Calculated properties

At the vdW-DF3-opt2 level, Cd substituting for Bi (3-fold site) in pilsenite (Bi4Te3) [R-3m] (1 in 16) shows a substitutional energy of 0.87 eV.
At the r2SCAN+D3(BJ) level, neutral antisite Sc on the Mg sublattice (ScMg) in intermetallic Mg2ScZn9 [C2/m] (36-site supercell) shows a density of states N(E) averaged over approximately E_F ± 0.4 eV of 0.312 states/eV per atom.